DFT results

Al₄NSb₃ [Amm2], at p = 4 GPa; PBEsol; electronic DOS in a window of about ±0.2 eV centered on the Fermi energy 0.273 states/eV per atom
GaAl₄NAs₄ [Imm2]; PBEsol; electronic DOS in a window of about ±0.2 eV centered on the Fermi energy 0.022 states/eV per atom
Ti₃Cr₂C₂N₃ [I4mm], at p = 8 GPa; r2SCAN; electronic DOS in a window of about ±0.2 eV centered on the Fermi energy 0.250 states/eV per atom; electron spin polarization in an energy window around EF 13.79 %; maximum local spin moment 2.740 μ_B
FeCoPtPd [Pmmm], in the FeCoPtNi lattice; LDA; electronic DOS in a window of about ±0.2 eV centered on the Fermi energy 0.718 states/eV per atom; mean carrier speed at the Fermi energy 3.667 10⁵ m/s; electron spin polarization in an energy window around EF -29.17 %; maximum local spin moment 2.729 μ_B; magnetocrystalline anisotropy per atom (positive favours an easy axis over an easy plane) 0.760 meV atom⁻¹; uniaxial magnetocrystalline anisotropy constant Ku (positive for easy axis) 10.21 MJ/m³
Hg₂Zn₂STe₃ [Pmmm], in the Hg₂Sn₂STe₃ lattice; r2SCAN; electronic DOS in a window of about ±0.2 eV centered on the Fermi energy 0.371 states/eV per atom
Cu₂SnTe₃ [Imm2], at p = 3 GPa; r2SCAN; electronic DOS in a window of about ±0.2 eV centered on the Fermi energy 0.075 states/eV per atom
Ta2RuCo3 [R-3m]; WC; electronic DOS in a window of about ±0.2 eV centered on the Fermi energy 1.502 states/eV per atom
PtAg₃ [Pm3̄m], under +3.6% shear between [001] and [110]; r²SCAN+rVV10; electronic DOS in a window of about ±0.2 eV centered on the Fermi energy 0.245 states/eV per atom; mean carrier speed at the Fermi energy 9.768 10⁵ m/s; total energy per atom referenced to zero strain 3.718 meV atom⁻¹; shear stress 2.179 GPa
bcc Pb, uniaxial strain ∥ [001]: +1%, transverse dimensions constant; LDA; electronic DOS in a window of about ±0.2 eV centered on the Fermi energy 0.563 states/eV per atom; mean carrier speed at the Fermi energy 13.64 10⁵ m/s; total energy per atom referenced to zero strain 0.251 meV atom⁻¹; uniaxial stress (tension positive) 0.324 GPa
LuYAsSb [R3m], on the lattice of LaYAsSb; OFR2; electronic DOS in a window of about ±0.2 eV centered on the Fermi energy 0.114 states/eV per atom
BeAu₂GeO₄ [I4̄]; PBEsol; electronic DOS in a window of about ±0.2 eV centered on the Fermi energy 0.441 states/eV per atom
NbPd2 [Immm], +3% uniaxial strain along [100], other dimensions held; HSE06; electronic DOS in a window of about ±0.2 eV centered on the Fermi energy 0.488 states/eV per atom; mean carrier speed at the Fermi energy 6.384 10⁵ m/s; total energy per atom referenced to zero strain 11.21 meV atom⁻¹; uniaxial stress (tension positive) 7.686 GPa
Eu₂MgZnAl₆ [C222]; HISS; electronic DOS in a window of about ±0.2 eV centered on the Fermi energy 0.205 states/eV per atom; electron spin polarization in an energy window around EF -2.74 %; maximum local spin moment 7.000 μ_B
BaY₂S₂ [I4/mmm]; LDA; electronic DOS in a window of about ±0.2 eV centered on the Fermi energy 0.828 states/eV per atom
GeWS₂Se₂ [P3̄m1]; r²SCAN+rVV10; electronic DOS in a window of about ±0.2 eV centered on the Fermi energy 0.209 states/eV per atom
TiMo₂Al₂ [P4/mbm]; HSEsol; electronic DOS in a window of about ±0.2 eV centered on the Fermi energy 0.154 states/eV per atom